Computed values

MnCoNi [I4mm] by DFT (PBEsol) → formation energy 0.07 eV atom⁻¹